Simulation summary

compound  symmetry  system  theory  remark  result  experimental value
Ca₃W₂As₆ (calcium tungsten arsenide)  I4/mmm  -  LAK  -  DOS within ~0.4 eV of EF 0.530 states/eV per atom  -
NbWO4  P-421m  -  DFT-HSE06  -  DOS within ~0.4 eV of EF 0.285 states/eV per atom  -
iron palladium (FePd)  Fddd  -  DFT-r2SCAN  -  DOS within ~0.4 eV of EF 0.811 states/eV per atom; near-EF spin polarization -70.68 %; highest spin magnetic moment among all atomic sites 3.275 Bohr magnetons  FePd (CuAu type, P4/mmm): ordered moment = 2.9 μB (for Fe, ordered state)
Rh2Ni2MgIn3  Fmmm  -  DFT-r2SCAN  -  DOS within ~0.4 eV of EF 0.516 states/eV per atom; highest Γ-point phonon frequency of the simulation cell 293.9 1/cm; alloy formation enthalpy from the P4/mmm parent compounds RhNiMg₂ and RhNiIn₂ -49.69 meV atom⁻¹  -
WPtMo₂S₈ (tungsten platinum molybdenum sulfide)  P6̄m2  -  GFN1-xTB (tight binding)  doubtful: it relaxed to a cell whose proportions differ from the given one's by over 8%  DOS within ~0.4 eV of EF 0.354 states/eV per atom  -
Mg2LaCuP3  P63/mmc  -  r²SCAN+SOC  -  DOS within ~0.4 eV of EF 0.366 states/eV per atom  -
ordered Cd₀.₅Hg₀.₅SnSe  Pm  -  DFT (LDA)  -  DOS within ~0.4 eV of EF 0.308 states/eV per atom  -
MnP-type PtGe  Pnma  -  HSE12s  -  DOS within ~0.4 eV of EF 0.209 states/eV per atom  -
L10 MnPd  P4/mmm  -1.5% uniaxial strain along [110]  DFT-HSE06  -  DOS within ~0.4 eV of EF 0.326 states/eV per atom; highest Γ-point phonon frequency of the simulation cell 208.2 1/cm; highest spin magnetic moment among all atomic sites 4.515 Bohr magnetons; elastic strain energy 1.652 meV atom⁻¹; uniaxial stress (+ tensile, − compressive) -2.390 GPa  unstrained MnPd (CuAuI type, P4/mmm): ordered moment = 4.4 μB (for Mn, 298 K, neutron diffraction)
intermetallic CoWMo₆  C2/m  -  DFT-PBEsol  not the ground state  DOS within ~0.4 eV of EF 0.847 states/eV per atom; near-EF spin polarization -10.04 %; Hill shear modulus 115.6 GPa; Young's modulus (Voigt–Reuss–Hill average) 303.6 GPa; highest Γ-point phonon frequency of the simulation cell 267.7 1/cm; highest spin magnetic moment among all atomic sites 1.375 Bohr magnetons  -
Sc₃SiO  P4/mbm  -  DFT-r2SCAN  -  DOS within ~0.4 eV of EF 0.565 states/eV per atom  -
In₂AsN  P4/mmm  -  v2-sregTM  -  DOS within ~0.4 eV of EF 0.428 states/eV per atom  -